{"formula": "CoSi2 on Si, type B, doped to 1.9 × 10²⁰ cm⁻³", "xc": "LDA", "work of separation [J/m²]": 3.24, "Fermi level's depth in the slab's own bands [eV]": 0.00, "log10 of the n-type contact resistivity [Ω cm²]": -8.72, "log10 of the p-type contact resistivity [Ω cm²]": -8.90}
{"formula": "NiSi2-contacted silicon with a type-B interface and a doping level of 3×10²⁰/cm³", "xc": "PBE", "work of separation [J/m²]": 2.28, "Fermi level's depth in the slab's own bands [eV]": 0.00, "log10 of the p-type contact resistivity [Ω cm²]": -9.06}